DFT results

We ran HSE06+D3(BJ)//r²SCAN+rVV10 on a supported Sn_2 cluster on bare GaN(10-10) (lowest-energy structure found, unreacted with the surface) (remark: the same calculation in r2SCAN+rVV10 missed its lab check) and found that its energy per atom to break the cluster up completely into isolated adatoms on the surface is 0.29 eV, its detachment energy of one atom to an isolated adatom is 0.58 eV and its cohesive energy per atom of the adsorbed cluster, including its bonding to the surface, vs. free atoms (positive = bound) is 3.23 eV.

When Ni cluster with 6 atoms on Cu(100) (lowest-energy structure found, unreacted with the surface) is calculated with r²SCAN+rVV10 (remark: this method missed its lab check), the energy per atom to break the cluster up completely into isolated adatoms on the surface is 0.66 eV, the detachment energy of one atom to an isolated adatom is 1.02 eV, the energy per atom relative to the bulk metal is 0.76 eV, the cohesive energy per atom of the adsorbed cluster, including its bonding to the surface, vs. free atoms (positive = bound) is 4.08 eV and the E_frag (3 + 3 atoms, fragments adsorbed) is 1.43 eV.